OsTa2W [Fm-3m] was studied in PBEsol, where its logarithmic mean energy of the phonons that couple, with spin-orbit coupling equals 18.4 meV and its product of λ and the phonons' mean square energy, with spin-orbit coupling equals 66 meV².
Ta2Se [P4/nmm] was studied in PBEsol, where its logarithmic mean energy of the phonons that couple, with spin-orbit coupling equals 12.8 meV, its London penetration depth without defects, with spin-orbit coupling equals 114 nm, its coherence length without defects, with spin-orbit coupling equals 43 nm, its spread of the superconducting gap over the Fermi surface, with spin-orbit coupling equals 43 % and its product of λ and the phonons' mean square energy, with spin-orbit coupling equals 168 meV².